Calculated properties

Formula	Space group	Method	Calculated minimum direct band gap (G0W0+SOC) [eV]	Calculated G₀W₀+SOC gap difference Eg(direct) − Eg(fundamental) [eV]
As2Ba2Zn	Ibam	G0W0@r²SCAN (with r²SCAN's spin-orbit coupling added)	1.44	0.12
Ba2HfS4	I4/mmm	G0W0@r²SCAN (with r²SCAN's spin-orbit coupling added)	2.25	0.17
Mg3ZnS4	P-43m	G0W0@r²SCAN (with r²SCAN's spin-orbit coupling added)	4.96	0.00
chalcopyrite zinc germanium arsenide	-	G0W0@r²SCAN (with r²SCAN's spin-orbit coupling added)	1.05	0.00
HgMgTe2	I-42d	G0W0@r²SCAN (with r²SCAN's spin-orbit coupling added)	1.62	0.00
BeO2Zn	Pna21	G0W0@r²SCAN (with r²SCAN's spin-orbit coupling added)	5.70	0.00
AlInN2	Pna21	G0W0@r²SCAN (with r²SCAN's spin-orbit coupling added)	3.07	0.00
Mg2SiSe4	Pnma	G0W0@r²SCAN (with r²SCAN's spin-orbit coupling added)	3.88	0.00
AgGaMg2S4	Pmn21	G0W0@r²SCAN (with r²SCAN's spin-orbit coupling added)	3.91	0.00
ScInTe3	Cmc21	G0W0@r²SCAN (with r²SCAN's spin-orbit coupling added)	1.45	0.10
Cd2MgTe4Zn	I-4	G0W0@r²SCAN (with r²SCAN's spin-orbit coupling added)	2.25	0.00
CaMg2P2	P-3m1	G0W0@r²SCAN	3.65	1.03
half-Heusler IrSbZr	-	G0W0@r²SCAN (with r²SCAN's spin-orbit coupling added)	2.05	0.30
α-boron	R-3m	G0W0@r²SCAN	2.51	0.37
O6PbSrTi2	Amm2	G0W0@r²SCAN (with r²SCAN's spin-orbit coupling added)	3.49	0.00
BaCa2(AsO4)2	R-3m	G0W0@r²SCAN (with r²SCAN's spin-orbit coupling added)	7.00	0.00
BiTeI	P3m1	G0W0@r²SCAN (with r²SCAN's spin-orbit coupling added)	0.74	0.02
SrZnO2 (strontium zinc oxide)	Pmc21	G0W0@r²SCAN (with r²SCAN's spin-orbit coupling added)	3.53	0.00
monoclinic wolframite scandium niobate	-	G0W0@r²SCAN (with r²SCAN's spin-orbit coupling added)	5.59	0.02